Computed values

## amorphous 1:1:2 indium-gallium-zinc oxide, Zn atom (bonded to 4 O; 2.82 Å from the defect) at interstitial H (charge -1; as H on metal; nearest metals Ga at 1.7 Å, In at 1.9 Å, Zn at 2.8 Å, Zn at 2.9 Å and Zn at 3.2 Å)
HSE06 on r2SCAN geometries results
remark: such values missed their lab check; a learned potential made the glass; usually not the lowest form at this charge
C_Q (e²qQ/h) of ⁶⁷Zn: -18.9 MHz

## SnS-type single-layer SnSiSSe (top sublayer Si + S, bottom sublayer Sn + Se), in a form with the polar displacement turned along the zigzag axis, on the polar form's lattice
LDA results
remark: not checked against measurements; the gap closes away from the polar form, so it's sensitive to the k-mesh
relative energy (polar phase set to zero): 459.54 meV per 4-atom cell